First-principles data

compound	space group	case	method	remark	total spin-up minus spin-down population of the Ga atoms [electrons]	total spin-up minus spin-down population of the H atoms [electrons]	total spin-up minus spin-down population of the N atoms [electrons]	total spin-up minus spin-down population of the Sn atoms [electrons]
wurtzite GaN	P63mc	Sn on Ga's site next to interstitial H, charge +1, spin 1/2, about Cs symmetry	DD-PBE0 on HSE06 geometries	this charge is never the stable one	0.06	0.05	0.50	0.38